We ran PET-OMat-S (machine-learned potential) on HfTa2MoO6 (R3) and found that its volume is 12.1 A^3/atom.
We ran LDA on ordered Mg<sub>0.25</sub>Cd<sub>0.25</sub>Zn<sub>0.5</sub>S (No. 160) and found that its calculated E<sub>gap</sub> is 1.78 eV.
We ran r²SCAN on Fe6SnSi (P4/mmm) (remark: doubtful: it relaxed to a cell whose proportions differ from the given one's by over 8%) and found that its formation energy per atom is -0.03 eV atom⁻¹.
When BaCu<sub>3</sub>O<sub>4</sub> (No. 65) is calculated with PBEsol, the DOS within ~0.2 eV of E<sub>F</sub> is 0.332 states/eV per atom, the spin polarisation in the vicinity of the Fermi level is 2.13 % and the largest atomic spin magnetic moment is 0.205 Bohr magnetons.
We ran PBEsol on Sr2SiO4 (P21/m) (remark: without LO-TO splitting) and found that its highest Γ-point phonon frequency is 898 1/cm.
We ran HSE06 on L12 HfIr<sub>3</sub> (applied [001]–[110] shear of +0.75%) and found that its lowest zone-centre optic mode frequency (negative when imaginary) is 139.8 1/cm.
When As<sub>2</sub>Ga<sub>5</sub>InP<sub>4</sub> (No. 156) is calculated with GFN1-xTB (tight binding), the volume is 23.3 A^3/atom.
We ran MACE-MPA-0 (machine-learned potential) on InS<sub>2</sub>Sc (No. 194) and found that its lowest zone-centre optic mode frequency (negative when imaginary) is 33.38 1/cm.
We ran r²SCAN on CCa<sub>2</sub>Fe<sub>2</sub>Ge<sub>2</sub> (No. 12) (remark: without LO-TO splitting) and found that its highest Γ-point phonon frequency is 861 1/cm.
We ran HSE06 on Y2GaAl (Fm-3m) and found that its bulk modulus is 65 GPa.
When AgEu<sub>2</sub>Mg (No. 38) is calculated with SevenNet-l3i5 (machine-learned potential) (remark: doubtful: it relaxed to a cell whose proportions differ from the given one's by over 8%), the volume is 31.6 A^3/atom.
We ran optB88-vdW on ordered HfTe<sub>0.5</sub>Se<sub>0.5</sub> (No. 7) (remark: doubtful: it includes the strain energy of another functional's geometry) and found that its mixing energy relative to HfSe and HfTe in the I41md structure is 58.18 meV atom⁻¹.
We ran LDA on GaIn4P2As3 (Imm2) (+1% biaxial strain in the (001) plane) and found that its volume is 25.6 A^3/atom.
When hexagonal CoGeMn (No. 194) is calculated with HSE03, the volume is 13.3 A^3/atom.
We ran PBEsol on BiGaInP (No. 9) (remark: without LO-TO splitting) and found that its highest Γ-point phonon frequency is 339 1/cm.
When NaBaLaI6 (P3) is calculated with HSE06+BSE (remark: doubtful), the E<sub>b</sub> (lowest direct exciton) is 0.800 eV, the first bright exciton energy E<sub>X</sub> is 3.198 eV and the refractive index n at 589 nm with electron-hole interaction is 2.250.